formula	case	method	remark	q at E_F = E_CBM (4H-SiC) [e]
V_C near the interface of SiO2 on the 4H polytype of SiC, (11-20) face	in 4H-SiC at 0.8 Å from interface 2, a (1O, 3Si)-coordinated site	HSE06	one site in one model; shallow levels aren't counted; the defect moves or rebonds away from this site; includes a wider rearrangement of the stack	0.00